Computed values

When BeSiAs2 (P-4m2, #115) is calculated with r2SCAN, the heat of formation is -0.29 eV per atom. When Tl3AsTe3 (P213, #198) is calculated with r2SCAN+rVV10, the heat of formation is -0.23 eV per atom. When Mn2ZnAl6Sb6Te3 (R3) is calculated with r2SCANh, the heat of formation is -0.41 eV per atom. When MgPd4Au3 (I4/mmm, #139) is calculated with r2SCAN, the heat of formation is -0.33 eV per atom.